At the transition-state theory on optB88-vdW//r2SCAN+rVV10 level, bis(diethylamino)silane adsorbed on bare (110) face of molybdenum (1.12 nm² supercell) (remark: not checked against measurements; crowded by its periodic images) shows an Arrhenius activation energy of molecular desorption at 250 °C of 3.18 eV, a log10 of the molecular desorption rate constant in s⁻¹ at 150 °C of -17.4, a log10 of the molecular desorption rate constant in s⁻¹ at 250 °C of -10.1, a log10 of the molecular desorption rate constant in s⁻¹ at 350 °C of -5.2 and a log10 of the molecular desorption rate constant in s⁻¹ at 450 °C of -1.7.